Q: What does r2SCAN give for the (100) surface of Sc4FeRh3 in I4/mmm (8.9 Å film)?
A: The electronic density of states near the Fermi level (within about 0.2 eV) is 0.706 states/eV per atom, the spin polarization ratio near the Fermi energy is -17.82 % and the maximum site-projected spin moment is 2.850 μ_B.

Q: What does OFR2 give for Hf2Ge in I4/mcm?
A: The electronic density of states near the Fermi level (within about 0.2 eV) is 0.402 states/eV per atom.

Task: estimate the PBEsol result for the (110) surface of LiHTe in Pmc21 (11.2 Å film).
Answer: vertical distance between the film's topmost and bottommost nuclei 10.47 Å and shortest nearest-neighbor distance 1.676 Å

Q: What does r2SCAN give for Li3Al2GaS6 in Cm (remark: doubtful)?
A: The orientationally averaged effective hole mass (harmonic average) is 0.642 mₑ.

Task: estimate the mBEEF result for Rb substituting for Ba in Ruddlesden-Popper Ba2SnO4 in I4/mmm (1 in 10).
Answer: theoretical largest spacing between adjacent energy levels near the Fermi level 3.404 eV and theoretical highest occupied to lowest unoccupied eigenvalue gap 0.000 eV

Task: estimate the HSE06 result for Nb4Rh in R-3m.
Answer: electronic density of states near the Fermi level (within about 0.4 eV) 0.650 states/eV per atom

Task: estimate the r2SCAN result for a neutral Se vacancy (next to 1 Ga and 3 Mn) in Mn3GaVSe8 in R3m (26-atom cell).
Answer: mean radial displacement of the defect's first coordination shell (positive outward) -0.028 Å and largest displacement magnitude among host-lattice atoms 0.504 Å

Task: estimate the PBEsol result for a neutral Pd vacancy (site 2 of 3) in Pd5CuSn2 in Pbam (32-atom cell).
Answer: electronic density of states near the Fermi level (within about 0.4 eV) 0.356 states/eV per atom

Q: What does PBEsol give for a rhodium atom occupying an indium lattice site in damiaoite (PtIn2) (1 in 16) (remark: doubtful)?
A: The electronic density of states near the Fermi level (within about 0.4 eV) is 0.358 states/eV per atom.

Task: estimate the r2SCAN result for a neutral oxygen vacancy defect (site 3 of 3) in CaSe2O5 in C2/c (32-atom cell, from the pure elements).
Answer: formation enthalpy 2.33 eV

Q: What does r2SCAN give for the (010) surface of Ti2Te3 in C2/m (5.6 Å film)?
A: The average nearest-neighbour interatomic distance is 2.661 Å, the vertical distance between the film's topmost and bottommost nuclei is 4.595 Å and the shortest nearest-neighbor distance is 2.581 Å.

Q: What does r2SCAN give for a (100) slab of FeCo5Zn2 in I4/mmm (3.9 Å film)?
A: The electronic density of states near the Fermi level (within about 0.2 eV) is 0.753 states/eV per atom, the spin polarization ratio near the Fermi energy is -61.37 % and the maximum site-projected spin moment is 3.054 μ_B.

Task: estimate the LDA result for HfMoSi4 in P4/mmm (remark: doubtful: it includes the strain energy of another functional's geometry).
Answer: formation enthalpy -0.50 eV per atom

Q: What does LDA give for a neutral iron antisite on the cobalt site in Fe4CoAl2 in R-3m (28-atom cell)?
A: The electronic density of states near the Fermi level (within about 0.4 eV) is 0.927 states/eV per atom, the spin polarization ratio near the Fermi energy is -8.96 %, the net spin magnetization integrated over the cell is 33.83 μ_B and the maximum site-projected spin moment is 2.181 μ_B.

Task: estimate the LDA result for a 2D slab of CuTeSeCl in P2_1/c (1 layer).
Answer: orientationally averaged effective hole mass (harmonic average) 0.836 mₑ

Q: What does PBEsol give for a neutral Cu vacancy (site 2 of 2) in Cu2GeSe3 in P31m (36-atom cell, from the pure elements)?
A: The formation enthalpy is 0.35 eV.

Q: What does PBEsol give for Mn substituting for Ni in WNiAl2 in Fm-3m (12.5% Mn) (remark: doubtful)?
A: The net spin magnetization integrated over the cell is 4.008 μ_B.

Q: What does r2SCAN give for a neutral titanium vacancy defect in a sheet of ZrTi2Sn2Se10 (30-atom cell) (remark: doubtful: the cell, or its vacuum, may be too small for this result)?
A: The mean radial displacement of the defect's first coordination shell (positive outward) is 0.169 Å and the largest displacement magnitude among host-lattice atoms is 0.816 Å.

Task: estimate the r2SCAN result for an indium atom occupying a silicon lattice site (next to 7 Co and 1 Pt) in Co3Pt2NiSi3 in P3m1 (1 in 12).
Answer: electronic density of states near the Fermi level (within about 0.4 eV) 0.659 states/eV per atom

Q: What does r2SCAN give for the (11-20) surface of Ge6SiC in R3m (9.5 Å film)?
A: The conduction band minimum below the vacuum level is 4.69 eV.

Q: What does r2SCAN give for a (100) slab of Cs4PtO4 in I4/m (8.5 Å film)?
A: The γ_surf is 0.37 J/m^2.

Q: What does HSE12 give for TiNbMoGa in P4mm?
A: The electronic density of states near the Fermi level (within about 0.4 eV) is 0.278 states/eV per atom.

Task: estimate the HSE06+D3 result for ordered Hf0.8Zr0.2S2 in C2/m.
Answer: cell volume per atom 22.8 Å³ per atom

Q: What does r2SCAN give for a cobalt atom occupying a chromium lattice site in MgCr2Te4 in I4_1/amd (1 in 8)?
A: The theoretical highest occupied to lowest unoccupied eigenvalue gap is 0.176 eV.

Task: estimate the PBEsol result for a neutral nitrogen vacancy defect (site 3 of 4) in V2W3CN4 in P3m1 (40-atom cell).
Answer: electronic density of states near the Fermi level (within about 0.4 eV) 0.275 states/eV per atom

Task: estimate the r2SCAN+D3(BJ) result for a (100) slab of InAl4PSb4 in I-4 (19.2 Å film).
Answer: theoretical electronic band gap 0.82 eV

Task: estimate the r2SCAN result for a neutral Mg vacancy (site 1 of 3) in Mg3ZrIr4 in P4/mmm (32-atom cell).
Answer: electronic density of states near the Fermi level (within about 0.4 eV) 0.454 states/eV per atom

Task: estimate the PBEsol result for a neutral Ti vacancy in SrTi2Nb2O6 in P4/mmm (44-atom cell, from the pure elements).
Answer: formation enthalpy 4.90 eV

Task: estimate the HISS result for MnAuO3 in P2_1/m (remark: not the ground state).
Answer: theoretical electronic band gap 2.96 eV

Task: estimate the r2SCAN+D3(BJ) result for a (100) slab of KCaAs in P4/nmm (7.6 Å film).
Answer: conduction band minimum below the vacuum level 2.49 eV

Task: estimate the HSE06 result for Ca2Ti2SO5 in Fmm2.
Answer: ρ 3.412 g/cm3, average nearest-neighbour interatomic distance 1.975 Å, a 7.064 Å, lattice constant b 8.557 Å, unit-cell parameter c 9.272 Å and mean separation ⟨d⟩ between oxygen and its 2 closest neighbors 1.978 Å

Q: What does LDA give for a neutral rhodium antisite on the aluminum site in NbRh2Al in P4/mmm (32-atom cell, from the pure elements) (remark: doubtful: it includes the strain energy of another functional's geometry)?
A: The formation enthalpy is 3.35 eV.